DFT results

1. SiH$_{3}$ on Si-terminated IrSi(011) (cell axes b < a < c) pre-covered with 5.1 F/nm², periodic surface cell of 1.57 square nanometres: r²SCAN+rVV10//rev-vdW-DF2 (remark: the same calculation in rev-vdW-DF2 missed its lab check on clean surfaces) formation energy relative to SiH$_{4}$(g) and H$_{2}$(g) -1.84 eV
2. an O vacancy holding one H in amorphous SnO2, charge +1, with H bonded to Sn at 1.73 Å, Sn at 1.92 Å, and 2.36 Å from the nearest O: r2SCAN meta-GGA (remark: a learned potential made the glass; this method's wavenumbers just missed their lab check) highest-frequency H vibrational mode (harmonic) 1908 cm^-1, net atomic charge of H from Bader analysis -0.39 e
3. SiO$_{2}$ on the Si$_{3}$N$_{4}$ substrate, Si atom (bonded to 3 O at 1.63 to 1.65 Å and 1 N at 1.71 Å; 0.0 Å from the defect's centre; 1.0 Å into the amorphous Si3N4 from the interface) at a regular Si atom (as a self-trapping site) (charge -2; 1.0 Å into the amorphous Si3N4 from the interface) in a stack: r²SCAN ΔSCF on HSE06 geometries (remark: atoms' shifts narrowly missed their lab check; one small model of the interface; a lower structure may be missing; the frozen core made Si's shifts 12% too large in test molecules) Si 2p core-level shift relative to the same atom in the defect-free structure -1.26 eV
4. OH⁻-induced Si–Si cleavage of SiH(SiH$_{3}$)$_{2}$-SiH$_{3}$ in water (cluster model for Si), plus 6 explicit H2O, etchant conc. 1 M, proceeding associatively: ωB97M-V/C-PCM//B3LYP-D4 (remark: this method missed its lab check) Gibbs energy ΔG of the post-reactive complex relative to the reactants at infinite separation (25 °C) -58.6 kJ mol⁻¹
5. CoSi2 in Fm-3m, H trapped at a vacancy of Co, H next to 2 Si: PBEsol on rescaled r²SCAN geometries (remark: not checked against measurements) interstitial H–vacancy binding energy without zero-point correction (positive = attractive) 0.31 eV, zero-point-corrected vacancy binding energy E$_{bind}$ of interstitial H (ZPE from r2SCAN, positive when binding is favorable) 0.35 eV
6. amorphous indium-zinc oxide (1:3 In:Zn), Zn atom (bonded to 4 O; 3.78 Å from the defect) at an O vacancy with one H 3.4 Å away (charge -1; as H on metal; the missing O was bonded to 4 Zn; the metals nearest to the vacant site are In at 1.8 Å, Zn at 1.9 Å, Zn at 1.9 Å, Zn at 2.7 Å and Zn at 3.1 Å): HSE06 on r²SCAN geometries (remark: such values missed their lab check; a learned potential made the glass; it may ionize in a larger cell; metals trap two of the electrons, and in HSE06 such forms are almost never as stable as charge +1; the sign means little, as η is near 1) zinc-67 quadrupolar coupling C_Q 12.8 MHz
7. Zn interstitial at the a-SiO$_{2}$/a-InGaZnO$_{4}$ interface, structural model 2, 3.9 Å into the amorphous SiO2 from interface 2, bonded to 3 O at charge +2, unbonded at charge 0: HSE06 hybrid DFT (remark: one site in one model) total spin magnetic moment (q = 0) 0.00 μB, intrinsic atomic orbital charge, Zn atom, q = 0 0.17 e
8. amorphous gallium-zinc oxide (1:1 Ga:Zn), mean spectrum of 8 random O atoms, defect-free quenched configuration #6, spectral broadening 1 eV, measured ZnO peak used as the energy calibration standard: r²SCAN with half a core hole (remark: not checked against measurements; a learned potential made the glass) O K-edge XAS peak cross-section (1st of 2 peaks) 1.12 Mb, O K-edge absorption cross section at the 2nd of 2 peaks 1.16 Mb
9. aqueous acid attack by H$_{3}$O⁺ on cluster-modeled InP (In(OH)$_{2}$(H$_{2}$O)-PH$_{2}$) with hydrolytic In-P bond rupture, no additional explicit H2O molecules, 1 mol/L etchant, hydrolytic route: ωB97M-V/C-PCM//B3LYP-D4 (remark: this method missed its lab check; the change with temperature is unreliable; the metal has fewer neighbors than in many solids, so may react far more easily than its film; the metal may hold too few waters; with so few waters the barrier may be far off; ωB97M-V's barriers on metals are below measured ones) log10 of the per-bond transition state theory rate in s⁻¹ at 80 °C in 1 M etchant -5.3, log10 of the per-bond transition state theory rate in s⁻¹ at 160 °C in 1 M etchant -2.2
10. amorphous indium-gallium oxide (1:2 In:Ga), O atom (bonded to 2 In and 1 Ga; 3.33 Å from the defect) at an O vacancy (charge +2; the missing O was bonded to 1 In and 2 Ga; nearest metals In at 2.4 Å, Ga at 2.5 Å, Ga at 2.6 Å, Ga at 2.8 Å and Ga at 3.2 Å): r2SCAN meta-GGA (remark: such values missed their lab check; a learned potential made the glass; includes a lasting rearrangement of the glass) nuclear quadrupole coupling constant C_Q of ¹⁷O 4.62 MHz, EFG tensor asymmetry 0.74
11. adsorbate-free GaN(10$\bar{1}$0), one impact of a neutral 15 eV Ar atom, incident along the normal, aimed at a point 0.1 Å from the middle of the widest gap between the top atoms, on a line that passes 1.64 Å from N at the top and 1.73 Å from Ga 0.3 Å below the top, slab at 0 K: r²SCAN molecular dynamics (remark: not checked against measurements; one trajectory, not a mean) reflected Ar kinetic energy 4.20 eV, E$_{f}$/E$_{i}$ of the scattered Ar 28.0 %, Ar reflection angle (from the surface normal) 5 degrees, deflection angle of the reflected Ar from its incoming direction 175 degrees
12. ZrO$_{2}$ in Pca2$_{1}$, polar orthorhombic, axes b < c < a, uniaxial tension along [010], other stresses relaxed: r2SCAN meta-GGA (remark: not checked against measurements) nominal tensile strain at the stress maximum 15 %
13. CH$_{3}$C(CH$_{2}$)CH$_{3}$_ads → CH$_{3}$C(CH)CH$_{3}$_ads + H_ads on silicon-terminated Mo$_{5}$Si$_{3}$(110): harmonic transition-state theory on RPBE//rev-vdW-DF2 log10 of the forward rate coefficient in s⁻¹ at 200 °C 4.3, log10 of the forward rate coefficient in s⁻¹ at 300 °C 5.8, log10 of the forward rate coefficient in s⁻¹ at 400 °C 6.8, lg(k$_{rev}$/s⁻¹) at 300 °C, site-normalised, unit coverages 7.9, log10 of the reactive uptake coefficient per gas-surface collision at T = 300 °C -8.5
14. reaction Ti(C6H6)2(g) + 2 SiHCl3(g) + 4 H2(g) → TiSi2(s) + 4/3 C6H6(g) + 2 C2H4(g) + 6 HCl(g): r²SCAN+rVV10//rev-vdW-DF2 (remark: this method missed its lab check, putting depositions too far uphill) electronic contribution to the reaction energy 3.65 eV, reaction free energy at 200 °C with each gas at 1 bar 2.03 eV, reaction free energy at 300 °C with each gas at 1 bar 1.64 eV, reaction free energy at 400 °C with each gas at 1 bar 1.26 eV
15. H_i near the a-Al$_{2}$O$_{3}$/1L-MoS$_{2}$ interface, 1.0 Å into the amorphous Al2O3 from interface 1, bonded to 1 O at charge +1, bonded to 1 S at charge -1, Fermi level at the VBM of monolayer MoS2, against H2 molecules: HISS (remark: one site in one model; its depth differs with its charge; not checked against measurements) defect formation energy in charge state -1 3.33 eV
16. a-InGaZnO (In:Ga:Zn = 10:1:1), In atom (bonded to 6 O; 3.71 Å from the defect) at an O vacancy holding two H (charge 0; as two H on metals; the missing O was bonded to 2 In and 1 Ga; nearest metals In at 1.8 Å, In at 2.1 Å, Ga at 2.9 Å, In at 3.2 Å and In at 3.5 Å): r2SCAN meta-GGA (remark: such values missed their lab check, which had only other elements; a learned potential made the glass) ¹¹⁵In quadrupolar coupling constant C_Q -252 MHz, EFG tensor asymmetry 0.74